r²SCAN+rVV10 gives orthorhombic PbSc$_2$Te$_4$ [Pnma] a CB to CB+1 separation ΔE at the CBM k-point of 0.00 eV, a closest approach in energy of the top valence band to the next lower band around the VBM of 0.03 eV, a hole effective mass in the lightest direction of 0.33 m_0, a largest principal effective mass of holes of 0.84 m_0, an abs(E$_v$↑ − E$_v$↓) of 0.00 eV and an energy separation between the highest and second-highest valence bands at the VBM k-point of 0.13 eV.